First-principles data

1. CH3NH* dissociation to CH2NH* + H* on Si-terminated PtSi(011) (cell axes ordered b < a < c): harmonic transition-state theory on RPBE//rev-vdW-DF2 log10 of the forward rate constant in s⁻¹ (200 °C) 3.0, log10 of the forward rate constant in s⁻¹ (300 °C) 4.5, log10 of the forward rate constant in s⁻¹ (400 °C) 5.6, log10 of the backward rate constant in s⁻¹ (300 °C, per site at unit coverages) 5.7
2. substitutional N at a site 4.6 Å below the Ru(10-10) surface, relaxed N position: off-site: BEEF-vdW on rescaled rev-vdW-DF2 geometries (remark: the same calculation in rev-vdW-DF2 missed its lab check on pure metals) substitution energy (N taken from gaseous NH3 minus 3/2 H2, Ru returned to solid Ru) 4.12 eV
3. adsorbed Cr(CO)6 on amorphous HfO2 at an OH coverage of 6.7 groups per nm², adsorbed without dissociation, 0.84/nm²: RPBE-D3//r2SCAN+rVV10 (remark: not checked against measurements; one small patch, and a learned potential made the glass) adsorption energy (negative if bound) -0.72 eV
4. C (Fd-3m), Al on C's site next to a vacancy of C, in its lowest form at each charge: HSE06 lowest principal value of the elastic dipole (positive if it expands the crystal) (charge 0) -5.6 eV, middle principal value of the elastic dipole (positive if it expands the crystal) (charge 0) 20.2 eV, highest principal value of the elastic dipole (positive if it expands the crystal) (charge 0) 28.0 eV
5. CH3CHO/W(110) adsorption system: rev-vdW-DF2 (remark: this method missed its lab check on binding energies) harmonic free energy of adsorption at 10 Pa (200 °C) -0.88 eV, harmonic free energy of adsorption at 10 Pa (300 °C) -0.61 eV, harmonic free energy of adsorption at 10 Pa (400 °C) -0.33 eV
6. Al-terminated Al3Ti(110) slab with one Br atom substituted for Al in its uppermost atomic plane, relaxed Br position: off-site: rev-vdW-DF2 (remark: this method missed its lab check on pure metals) substitution energy (Br taken from gaseous HBr minus ½ H2, Al returned to solid Al) -0.64 eV, segregation energy (from the like site 5.4 Å deep, negative if this site is favored) -2.44 eV
7. a single Cu adatom on Cu(111) under 3% of biaxial compression: transition-state theory on PBEsol with r2SCAN+rVV10's prefactor (remark: not checked against measurements; only a scale, as the barrier is under 3 kT) rate per path of hopping in the easiest direction (25 °C) 3.8e+11 s⁻¹, rate per path of hopping in the easiest direction (100 °C) 5.2e+11 s⁻¹, rate per path of hopping in the easiest direction (250 °C) 7.6e+11 s⁻¹, rate per path of hopping in the easiest direction (400 °C) 9.3e+11 s⁻¹
8. H-terminated Si(100)-(2×1), one H per dimer atom, etch step (*Si)2(*SiH)SiF + HF(g) → (*Si)2SiF2 + *SiH2 (HF breaking the Si-Si dimer bond; biaxially strained by -2%), lateral cell area of 1.14 nm²: r2SCAN+rVV10 length of the new Si-F bond in the product 1.60 Å, length of the new Si-H bond in the product 1.48 Å
9. wurtzite Ga0.75Sc0.25N with Y on 4.17% of the cation sites, stress-free, one quasi-random Ga34Sc12Y2N48 cell: LDA (remark: not checked against measurements) electromechanical coupling kt² 10.1 %
10. short-circuited SrRuO3/BaTiO3/SrRuO3 (001) capacitor with a tetragonal P4mm film and RuO2-terminated electrodes, 17 cation planes thick, ending in BaO, cubic perovskite SrRuO3 strained to fit the film, abrupt single-domain model, with Sr in place of all the outermost cations at its top interface, polarized toward the top interface, planes counted from the interface that the polarization points away from: r2SCAN+rVV10 (remark: not checked against measurements) density of states at the Fermi level in cation plane 7 9.4e-07 per eV per cation, density of states at the Fermi level in cation plane 8 1.5e-06 per eV per cation, density of states at the Fermi level in cation plane 9 1.6e-07 per eV per cation, density of states at the Fermi level in cation plane 10 1.7e-05 per eV per cation, density of states at the Fermi level in cation plane 11 1.7e-06 per eV per cation, density of states at the Fermi level in cation plane 12 0.00028 per eV per cation
11. C-decorated bcc Mo Σ11(113)[1-10] symmetric tilt GB, interstitial impurity, 1.01 impurity atoms per nm²: PBEsol + Landauer transport (remark: the same calculation in r2SCAN missed its lab check on pure metals' clean boundaries; may not be converged) specific resistance added to the clean boundary's -0.026 fΩ m², specific resistance 0.791 fΩ m², mean electron reflection probability 49.9 %, Landauer conductance per area 0.6311 ×10¹⁵ S/m²
12. HCN on the Mo/Si-terminated (110) surface of tetragonal MoSi2: rev-vdW-DF2 shortest bond from adsorbate C to surface Si 1.88 Å, shortest bond from adsorbate C to surface Mo 2.22 Å, shortest bond from adsorbate N to surface Si 1.80 Å, shortest bond from adsorbate N to surface Mo 2.15 Å, C-H bond length within the adsorbate 1.10 Å, C-N bond length within the adsorbate 1.38 Å
13. low-density a-InGaZnO4 (ρ = 4.75 g/cm³), In atom (bonded to 5 O; 3.97 Å from the defect) at interstitial H (charge -1; as H on metal; nearest metals In at 1.9 Å, In at 1.9 Å, Ga at 3.2 Å, Ga at 3.2 Å and Zn at 3.3 Å): r2SCAN (remark: such values missed their lab check, which had only other elements; a learned potential made the glass; usually not the lowest form at this charge; includes a lasting rearrangement of the glass) quadrupole coupling C_Q of ¹¹⁵In -235 MHz, field-gradient asymmetry η 0.72
14. Ti2Ag (I4/mmm), geometry optimized at the r²SCAN level: LAK + Boltzmann transport with a constant mean free path (remark: the same calculation in r2SCAN missed its lab check) apparent carrier density from the size of the mean Hall coefficient at 295 K 5.15 ×10²² cm⁻³, Hall mobility at 295 K per nm of mean free path 0.807 cm²/(V s)
15. TiRuSi (Pnma), r2SCAN-optimized geometry with lattice parameters b < a < c: r2SCAN with spin–orbit coupling + Boltzmann transport with a constant mean free path (remark: not checked against measurements) transverse orbital magnetoresistance Δρ/ρ (averaged over three axes, with field times mean free path at 100 T nm) 1.7 %, transverse orbital magnetoresistance Δρ/ρ (averaged over three axes, with field times mean free path at 1000 T nm) 60 %, longitudinal orbital magnetoresistance Δρ/ρ (averaged over three axes, with field times mean free path at 100 T nm) 0.41 %, longitudinal orbital magnetoresistance Δρ/ρ (averaged over three axes, with field times mean free path at 1000 T nm) 7.1 %
16. HF adsorbed on N-precovered Ir(211) with 3.7 N atoms per nm², simulation cell of 1.09 nm² in the surface plane: optB88-vdW//rev-vdW-DF2 (remark: the same calculation in rev-vdW-DF2 missed its lab check on clean surfaces) adsorption energy (negative if bound) -0.35 eV, change in adsorption energy from the clean surface (positive if weaker) -0.06 eV